At the r2SCAN ΔSCF on r2SCAN+rVV10 geometries level, a surface Ru atom (bonded to 9 Ru, and to F of the adsorbate; level with the adsorbate-free surface's top heavy atom; one of 9 alike) beside reacted SF6 (split into F3S (on Ru) and 3 × F (on Ru)) on Ru(0001) (clean surface) (coverage 0.99 per nm²) (remark: its lab check passed, but had no case like this; other products may be lower) shows a Ru 3d5/2 binding energy (referenced to the Fermi level, calibrated to one measured line) of 279.74 eV, a Ru 3d5/2 BE shift from the substrate signal of -0.25 eV, an initial-state Ru 3d5/2 chemical shift referenced to the substrate signal of -0.18 eV and a Ru 3d5/2 XPS shift due to final-state effects, measured from the substrate's own peak of -0.07 eV.